r²SCAN+rVV10 run on platinum iron nickel silicide Pt₂FeNi₂Si₂ (C2/m, no. 12) (remark: doubtful: it includes the strain energy of another functional's geometry) finished: ΔH_mix relative to Pt₂Ni₃Si₂ (C2/m) and Pt₂Fe₃Si₂ (C2/m) = 23.82 meV/atom